Computed values

DFT (r2SCAN) run on rhombohedral BaPd2PtGa4 [R-3m] finished: ε2^inter(3 eV) = 7.9, ε2^inter(5 eV) = 6.3
DFT (r2SCAN) run on LaPdCuGa2 [I-4m2] finished: ΔHf = -0.64 eV atom⁻¹
DFT (r2SCAN) run on monoclinic PbAm2Si2S8 [Cc] finished: energy separation between the spin-up and spin-down valence band maxima = 0.21 eV, opposite-spin CBM relative to the overall CBM = 2.62 eV
DFT (r2SCAN) run on monoclinic KAg5F6 [C2/m] finished: E_above_hull = 32 meV atom⁻¹, E_coh per atom = 3.14 eV atom⁻¹, density = 6.29 g/cc
DFT (r2SCAN) run on Rh4ZnAl3 [I4/mmm] finished: V/N = 13.2 Å³/atom
DFT (r2SCAN) run on rhombohedral In2Ti6Si2O(PO4)12 [R-3] finished: bulk modulus (K) = 79.2 GPa
DFT (r2SCAN) run on tetragonal VCr7 [I4/mmm] finished: local magnetic moment on V = -1.65 μB
DFT (r2SCAN) run on XA-type Fe2CoSi finished: local magnetic moment on Co = 1.20 μB, local magnetic moment on Si = -0.06 μB